{"compound": "atomic Cl adsorbed on amorphous HfO2 with 6.7 OH per nm²", "system": "coverage 0.84 per nm²", "method": "r²SCAN+rVV10", "remark": "one small patch, and a learned potential made the glass", "shortest bond from adsorbate Cl to surface Hf [Å]": 2.54}
{"compound": "SiH2Cl2 adsorbed on Si-terminated HfSi(210) (axes b < c < a)", "method": "rev-vdW-DF2", "shortest bond from adsorbate Cl to surface Hf [Å]": 2.54, "shortest bond from adsorbate Si to surface Hf [Å]": 2.62, "shortest bond from adsorbate H to surface Hf [Å]": 1.96, "longest Cl-Si bond length within the adsorbate [Å]": 2.41, "longest Si-H bond length within the adsorbate [Å]": 1.66}